First-principles data

Crystal & System & Functional & Remark & Coadsorption energy of the two molecules before reaction (negative = bound) [eV] & E_rxn, isolated reactants to isolated products [eV] & ΔE from separated reactants to adsorbed products, prior to desorption [eV] & E_des,total (both gaseous products) [eV] \\
\hline
α-quartz SiO2(0001) with 9.7 geminal silanols per nm² & etch step (*O)2Si(OH)2 + HF(g) + HF(g) → (*O)2SiF(OH) + HF(g) + H2O(g) (HF replacing OH, with a second HF as the proton's relay), 1.44 nm² cell & RPBE//r²SCAN+rVV10 & not checked against measurements & -0.37 & -0.20 & -0.90 & 0.69 \\